[r2SCAN meta-GGA] B₈BiHf₄Ta₂Tl (Imm2, No. 44): volume per atom = 13.5 Å³ per atom
[r2SCAN+rVV10] (031)-oriented MgNiP₂S₆ surface (P2₁, No. 4): E_surf = 0.43 J m⁻²